Computed values

## monoclinic HfO₂, In_Hf–S_O, defect charge 0, S = 1/2, O position (3 × Hf, d_avg = 2.08 Å), ~C1 point symmetry
DD-PBE0 on HSE06 geometries results
remark: this charge is never the stable one
combined contribution of all hafnium atoms to the net spin magnetisation: 0.02 electrons
combined contribution of all indium atoms to the net spin magnetisation: 0.01 electrons
combined contribution of all oxygen atoms to the net spin magnetisation: 0.50 electrons
combined contribution of all sulfur atoms to the net spin magnetisation: 0.47 electrons

## bixbyite In2O3 (Ia-3), Fe on In's site, S6-symmetric In site, charge +1, 4 unpaired electrons, no free-carrier scattering, 1e20 defects/cm³
r²SCAN + T-matrix and Boltzmann transport results
remark: this method missed its lab check on dopants that give free carriers; the defect's scattering is probably a little low; leaves out scattering by the defect's spin or reorientation; the change in the bonds probably reaches beyond the atoms calculated
average phonon-defect scattering rate at 0.5 THz due to force-constant changes only: 0.025 ns⁻¹
average phonon-defect scattering rate at 1 THz due to force-constant changes only: 0.35 ns⁻¹
average phonon-defect scattering rate at 1.5 THz due to force-constant changes only: 1.6 ns⁻¹
average phonon-defect scattering rate at 2 THz due to force-constant changes only: 5.5 ns⁻¹
average phonon-defect scattering rate at 3 THz due to force-constant changes only: 51 ns⁻¹
average phonon-defect scattering rate at 4 THz due to force-constant changes only: 65 ns⁻¹

## interface model of orthorhombic Hf₀.₅Zr₀.₅O₂(100) on a-SiO₂, O atom (bonded to 3 Si at 1.69 to 1.78 Å; 4.2 Å from the defect's centre; 6.3 Å into the amorphous SiO2 from the other interface) at an O vacancy (charge +2; 3.0 Å into the amorphous SiO2 from the interface) in a stack
HSE06 ΔSCF results
remark: atoms' shifts narrowly missed their lab check; one small model of the interface; the alloy is an ordered stand-in
O 1s core-level shift (CLS) referenced to the same atom in the defect-free cell: 3.34 eV

## monoclinic ZrO₂ (#14), point defect Pd_Zr, charge -1, spin 1/2, about C1 symmetry, nucleus: O with 3 Zr at 2.09 to 2.20 Å and 1 Pd at 2.25 Å, 2.25 Å from the atom with the most spin
PBEsol on HSE06 geometries results
isotropic part of the ¹⁷O hyperfine tensor: -67.8 MHz
electron–nuclear dipolar coupling constant T for ¹⁷O (A∥ = A_iso + 2T): -16.4 MHz
nuclear quadrupole coupling constant of ¹⁷O: -2.54 MHz
site spin magnetisation (Voronoi-cell integration): 0.113 electrons

## 3C-GaP, Zn_Ga–V_P, charge +1, spin 1/2, about C3v symmetry, nucleus: Ga with 4 P at 2.36 to 2.39 Å, 3.68 Å from the atom with the most spin, mean of 6 alike
r²SCAN on HSE06 geometries results
remark: this charge is never the stable one
site spin magnetisation (Voronoi-cell integration): 0.007 electrons

## gas-phase ligand exchange Pt(CH3)3Cp + Al(CH3)3 → Pt(CH3)4 + Al(CH3)2Cp
ωB97X-D3(BJ) results
reaction entropy ΔSr (298 K, 1 bar): 8.0 J/(mol K)
ΔZPE of reaction: -2.6 kJ mol⁻¹

## hydroxylated rutile SnO2(110), with 4.7 terminal OH and 4.7 bridging OH per nm², ordered monolayer of the aminosilane C10H17NSi (O-H* + R-SiMe2(NMe2) → O-SiMe2R* + HNMe2, R = phenyl), 2.33 molecules per square nanometre, with 1 in the computational cell
rev-vdW-DF2 results
remark: not checked against measurements; sensitive to the slab's thickness
energy change per molecule on reaction of the gas with the uncoated surface (negative if energy is released): -0.88 eV
areal reaction energy ΔE/A (uncoated surface and gas as reference, ΔE < 0 favorable): -2.0 eV/nm²

## InN:Si (P6₃mc) with [Si] = 4.5×10²⁰ cm⁻³ (1.39% of In sites), periodic charge-neutral doping, pristine r2SCAN lattice constants, SOC not included
TASK on r²SCAN geometries results
remark: the same calculation in HSE06 missed its lab check
calculated Δ(EC − EV) on doping for the host-like band edges: -0.009 eV

## one Cl atom replacing one O atom in a-InGaZnO₄, O site originally coordinated by Ga (1.86 Å), Zn (1.97 Å) and In (2.21 Å), EF at the CBM, referenced to ½Cl₂ and ½O₂
HISS results
remark: a learned potential made the glass; not checked against measurements; one site in one model; includes a lasting rearrangement of the glass
ΔEf (charge +1): 2.16 eV

## planar-constrained hexagonal h-AlN doped with Si on 6.25% of cation sites and charge-balanced by 2.08% cation vacancies, 0% biaxial strain relative to the wurtzite phase's (0001) plane, one Al₄₄Si₃N₄₈ SQS cell
DFT-r2SCAN results
remark: not checked against measurements
energy referenced to the wurtzite film: 412.5 meV per formula unit

## adsorbed Pd monomer on two Pd monolayers grown pseudomorphically on Mo(110)
transition-state theory on PBEsol with r²SCAN+rVV10's prefactor results
remark: not checked against measurements; the adatom is partly embedded, or the surface buckles under it; probably depends on the cell's size; the added element's arrangement is assumed; the prefactor is assumed, and may be tenfold off
exchange rate per path with a surface atom at 25 °C: 7.2e-06 s⁻¹
exchange rate per path with a surface atom at 100 °C: 0.025 s⁻¹
exchange rate per path with a surface atom at 250 °C: 270 s⁻¹
exchange rate per path with a surface atom at 400 °C: 46000 s⁻¹

## N(CH₃)₃ adsorbed on Al/Cu-terminated η2-CuAl(001) (axes b < c < a)
optB88-vdW//rev-vdW-DF2 results
remark: the same calculation in rev-vdW-DF2 missed its lab check on binding energies
G_ads (harmonic), 10 Pa, 200 °C: -0.01 eV
G_ads (harmonic), 10 Pa, 300 °C: 0.25 eV
G_ads (harmonic), 10 Pa, 400 °C: 0.50 eV

## amorphous In-Ga-Zn oxide (In:Ga:Zn = 1:3:6), Zn atom (bonded to 4 O; 3.39 Å from the defect) (the higher in coupling of 2 such) at an O vacancy holding one H (charge -1; as H on metal; the missing O was bonded to 1 Ga and 2 Zn; nearest metals Ga at 1.8 Å, Zn at 1.9 Å, Zn at 2.5 Å, Ga at 2.9 Å and Zn at 3.4 Å)
DFT-r2SCAN results
remark: such values missed their lab check; a learned potential made the glass; it may ionize in a larger cell; metals trap two of the electrons, and in HSE06 such forms are almost never as stable as charge +1
⁶⁷Zn NQCC (C_Q): 19.9 MHz
electric field gradient asymmetry parameter: 0.66

## Q³ α-cristobalite SiO₂(101) surface (4.9 SiOH nm⁻²), band of the wag of NH2 bonded to Hf (one mode per cell) at the reacting site after the step O-HfI3* + NH3 → O-HfI2(NH2)* + HI (earlier: HfI4 binds at O-H and loses I as HI), slab model with a cell area of 1.6 nm²
DFT-PBEsol results
remark: not checked against measurements; another conformer than in r2SCAN+rVV10; the product may have lower forms; less sure, as it couples to atoms that were held; rough, from few k-points
in-plane IR intensity per cell (x + y): 150 km/mol

## Ni₂Si (nickel silicide) (#62), point defect Pd_Si
RPBE on r²SCAN geometries results
remark: not checked against measurements
solution energy of Pd relative to bulk Pd and bulk Si: 1.68 eV

## the gas-phase dissociative ionization e⁻ + La(OEt)3 → La(OEt)2⁺ + OEt + 2 e⁻
ωB97M-V//ωB97X-D3(BJ) results
remark: not checked against measurements; a structure keeps a stray imaginary mode
minimum energy thermochemically required for the reaction at 0 K: 9.30 eV